Simulation summary

With LAK on r2SCAN geometries, we obtain for an O atom (bonded to 3 Ga; 3.67 Å from the defect) at an O vacancy holding one H (charge -1; as H on metal; the missing O was bonded to 3 Ga; nearest metals Ga at 1.6 Å, Ga at 1.6 Å, Ga at 2.1 Å, Ga at 3.3 Å and Ga at 3.4 Å) in amorphous Ga2O3 (a-Ga2O3) (remark: such values missed their lab check; a learned potential made the glass; metals trap two of the electrons, and in HSE06 such forms are almost never as stable as charge +1) a quadrupole coupling C_Q of ¹⁷O of 5.69 MHz.